DFT results

Task: estimate the rev-vdW-DF2 result for NO adsorbed on O-precovered Rh(111) with 9.9 O atoms per nm² (periodic surface cell of 1.01 square nanometres) (remark: the layer rearranges into a higher form than its reference, and a lower one may exist; the search may have missed a lower arrangement of the layer).
Answer: shortest bond from adsorbate N to surface Rh 2.06 Å and N-O bond length within the adsorbate 1.19 Å